Computed values

compound  space group  system  method  remark  result
V2CSi  R-3m  -  r2SCAN meta-GGA  -  average DOS within approximately ±0.2 eV of the Fermi level 0.945 states/eV per atom; average v$_F$ 2.866 10⁵ m/s
Ta$_2$W$_2$Mo  I4mm, No. 107  (110)-oriented surface, 9.1 Å film  GGA-PBE  -  average DOS within approximately ±0.2 eV of the Fermi level 0.750 states/eV per atom
SrCaPt$_2$Cd  Imm2, No. 44  -  GGA-PBEsol  -  average DOS within approximately ±0.2 eV of the Fermi level 0.433 states/eV per atom
Ni3Ga  Pm-3m  (111) surface, 8.1 Å film  GGA-PBEsol  doubtful  average DOS within approximately ±0.2 eV of the Fermi level 1.021 states/eV per atom; max. atomic spin moment m$_s$ 0.278 μB
epsilon-TiH$_2$  -  (101)-oriented surface, 12.7 Å film  r2SCAN meta-GGA  -  average DOS within approximately ±0.2 eV of the Fermi level 0.461 states/eV per atom
WNb  -  film, in (100) orientation,, about 10 Å thick, with Ni for the outermost Nb  DFT-LDA  -  average DOS within approximately ±0.2 eV of the Fermi level 1.049 states/eV per atom
C54 TiSi$_2$  Fddd, No. 70  (001)-oriented surface, 6.4 Å film  GGA-PBE  -  average DOS within approximately ±0.2 eV of the Fermi level 0.924 states/eV per atom
hcp Co  -  (0001)-oriented surface, 13.9 Å film  GGA-PBEsol  -  average DOS within approximately ±0.2 eV of the Fermi level 0.863 states/eV per atom; spin polarization near the Fermi level -63.77 %; max. atomic spin moment m$_s$ 1.689 μB